DFT results

Compound & Symmetry & Case & Functional & Remark & Result \\
\hline
Al4As2PSb & P-42m, tetragonal & on the lattice of Ga4PAs2Sb & r2SCAN & - & average nearest-neighbour interatomic distance 2.447 angstrom; avg. NN distance at the Al site (4 neighbors) 2.484 angstrom \\
CrPt4V & Pmmm, orthorhombic & +3% uniaxial strain along [010], other dimensions held & r2SCAN & doubtful & average nearest-neighbour interatomic distance 2.730 angstrom; distance from platinum to the closest atom in its first coordination shell 2.695 angstrom; d_max from Pt to its first coordination shell 2.849 angstrom \\
Mg3Se4Zn & Amm2, orthorhombic & +2% biaxial strain in the (010) plane, other dimensions held & r2SCAN & - & average nearest-neighbour interatomic distance 2.549 angstrom; distance from selenium to the closest atom in its first coordination shell 2.519 angstrom; d_max from Se to its first coordination shell 2.651 angstrom \\
KLuS2 & R-3m, rhombohedral & on the lattice of KInS2 & r2SCAN & - & average nearest-neighbour interatomic distance 2.799 angstrom; avg. NN distance at the Lu site (6 neighbors) 2.689 angstrom \\